DFT results

crystal & space group & case & method & remark & result & measured \\
\hline
GaMg$_2$ & P$\bar{6}$2c & - & DFT-r2SCAN & - & lattice parameter a 7.715 angstrom; unit-cell parameter c 6.875 angstrom & a = 7.87, c = 6.95 Å (hexagonal) \\
Si(100)-(2×1) with 0.5 ML NH$_2$ and 0.5 ML H (one of each on every dimer, NH$_2$ all on one side of the row) & - & band of the antisymmetric Si-N stretch of NH bonded to two Si (one mode per cell) at the reacting site after the step N-H* + SiMe3(NMe2) → N-SiMe3* + HNMe2, 1.2 nm² per periodic cell & DFT-PBEsol & not checked against measurements; the product may have lower forms; rough, from few k-points & integrated IR absorption intensity per cell, summed over both in-plane polarisations 130 km/mol & - \\
Si0.5Ge0.5(100), with OH on each dimer's Si and H on its Ge, on alternate sides of the row & - & reaction BuSH → SBu* + H* (by S-H scission, opening one of the surface's Si-Ge bonds; BuSH = butanethiol), 1.22 nm² cell, gas at 10 Pa & transition-state theory on ωB97M-V//r²SCAN+rVV10 & r2SCAN+rVV10 missed its lab check on sticking probabilities; one random arrangement of the alloy & Arrhenius activation energy of the reaction from the adsorbed state at 250 °C 1.31 eV; log10 of the forward rate constant from the adsorbed state (s⁻¹) at 250 °C -0.5; log10 of the reverse rate constant in s⁻¹ at 250 °C -2.6; log₁₀ of the forward reaction rate per surface site (s⁻¹) at 250 °C, back reaction ignored -8.0 & - \\
InAs (F-43m) with a substitutional silicon concentration of 1.1×10²¹ cm⁻³ (6.25% of the arsenic sublattice) & - & periodic dopant array, charge state q = 0, cell fixed to the undoped r2SCAN+rVV10 lattice, no SOC & DFT-r2SCAN & the same calculation in HSE06 missed its lab check & calculated energy gap change due to doping, between the band edges of host character 0.035 eV & - \\
Cu$_4$KAs$_2$ & R$\bar{3}$m & at the r2SCAN equilibrium geometry & DFT-PBEsol & - & ρ₀λ product along a (constant mean free path approximation) 13.7 ×10⁻¹⁶ Ω m²; ρ₀λ product along c (constant mean free path approximation) 882 ×10⁻¹⁶ Ω m²; product of bulk resistivity and electron mean free path ρ$_{0λ}$ (constant λ, conductivity averaged over directions) 20.4 ×10⁻¹⁶ Ω m² & - \\
monoclinic HfO$_2$ & P2$_1$/c & Ru at the Hf position (Ru$_\text{Hf}$) & r²SCAN with HSE06 band edges & a charge may not be stable; the carriers may be the host's own & upper limit of the stable charge-state range 3 e & - \\
antipolar o-HfO$_2$ (Pbca) with 3.12% Ca cation substitution compensated by 1.56% vacancies on the O sublattice & - & +3% biaxial strain relative to the polar phase's (111) plane, lowest-energy orientation for this phase, one Hf$_{31}$CaO$_{63}$ SQS cell & DFT-r2SCAN & not checked against measurements & ΔE relative to the polar Pca2_1 film 3.0 meV per formula unit & - \\
the reaction Co(EtCp)* + H* → Co* + EtCpH* on Co(0001) & - & EtCpH: 1-ethylcyclopentadiene & harmonic transition-state theory on rev-vdW-DF2 & this method missed its lab check on barriers; only an estimate, as no saddle converged & log10 of the forward rate coefficient in s⁻¹ per surface site at 200 °C, for unit coverages of the reactants -9.2; log10 of the forward rate coefficient in s⁻¹ per surface site at 300 °C, for unit coverages of the reactants -5.5; log10 of the forward rate coefficient in s⁻¹ per surface site at 400 °C, for unit coverages of the reactants -2.8; common logarithm of the rate constant of the back reaction in s⁻¹ per site, at 300 °C and unit coverages 2.6 & - \\